Compound & Symmetry & Theory & ΔEf [eV/atom] \\
\hline
Al5P3As2 & I-4m2 & DFT-PBEsol & -0.5 \\